Calculated properties

* orthorhombic Ca4GaSi3 (Pmm2): r2SCAN Ca 3d partial density of states at the Fermi level per eV per Ca atom 0.21, Ga 4s partial density of states at the Fermi level per eV per Ga atom 0.009, Ga 4p partial density of states at the Fermi level per eV per Ga atom 0.35, Si 3p partial density of states at the Fermi level per eV per Si atom 0.13
* monoclinic B2PtRh2 (Cc): r2SCAN Rh 4d partial density of states at the Fermi level per eV per Rh atom 0.44, Pt 5d partial density of states at the Fermi level per eV per Pt atom 0.21, B 2p partial density of states at the Fermi level per eV per B atom 0.12
* monoclinic CaPu2Te6Tl3 (C2/m): r2SCAN+rVV10 Tl 6s partial density of states at the Fermi level per eV per Tl atom 0.014, Tl 6p partial density of states at the Fermi level per eV per Tl atom 0.013, Ca 3d partial density of states at the Fermi level per eV per Ca atom 0.019, Pu 6d partial density of states at the Fermi level per eV per Pu atom 0.029, Pu 5f partial density of states at the Fermi level per eV per Pu atom 1.74, Te 5s partial density of states at the Fermi level per eV per Te atom 0.002
* Sr2Pd7Al12 (P-6): r2SCAN Sr 4d partial density of states at the Fermi level per eV per Sr atom 0.42, Pd 4d partial density of states at the Fermi level per eV per Pd atom 0.17, Al 3p partial density of states at the Fermi level per eV per Al atom 0.38
* tetragonal Ni2O6Sr3 (I4/mmm): r2SCAN+U Sr 4d partial density of states at the Fermi level per eV per Sr atom 0.024, Ni 3d partial density of states at the Fermi level per eV per Ni atom 0.32, O 2p partial density of states at the Fermi level per eV per O atom 0.37
* Ca3Pd4Sn7 (C2/m): r2SCAN Ca 3d partial density of states at the Fermi level per eV per Ca atom 0.30, Pd 4d partial density of states at the Fermi level per eV per Pd atom 0.20, Sn 5s partial density of states at the Fermi level per eV per Sn atom 0.088, Sn 5p partial density of states at the Fermi level per eV per Sn atom 0.42
* cubic Mo6SiZn (Pm-3): r2SCAN Mo 4d partial density of states at the Fermi level per eV per Mo atom 0.47, Zn 3d partial density of states at the Fermi level per eV per Zn atom 0.024, Si 3p partial density of states at the Fermi level per eV per Si atom 0.13
* monoclinic Bi5Mg7 (C2/m): r2SCAN+rVV10 Bi 6s partial density of states at the Fermi level per eV per Bi atom 0.005, Bi 6p partial density of states at the Fermi level per eV per Bi atom 0.28